At the r²SCAN+rVV10 level, a free-standing (010) film of 6 cation layers cut from polar orthorhombic (Pca21) ZrO2 (polar axis c, in-plane lattice relaxed, with areas as cut, bare) (remark: not checked against measurements) shows a mean bond length in cation layer 1 (counted from the surface, mean of both faces) of 2.087 Å, a mean bond length in cation layer 2 (counted from the surface, mean of both faces) of 2.148 Å and a mean bond length in cation layer 3 (counted from the surface, mean of both faces) of 2.155 Å.